First-principles data

r²SCANh gives Ca₁₆Sn₁₅O₄₈C in P1̄ a computed band gap of 3.5 eV.